Calculated properties

L21 GaMnCo₂ by r²SCAN → volume 11.4 Å³/atom